Calculated properties

At the HSEsol level, the (010) surface of In2ZrTe3 in C2/m (12.8 Å film) (remark: doubtful: it includes the strain energy of another functional's geometry) shows an E_surf of 0.53 J/m^2. According to CHGNet 0.3.0 (machine-learned potential), BaPdO3(110) in #12 (9.7 Å thick layer) has an E_surf of 0.35 J/m^2.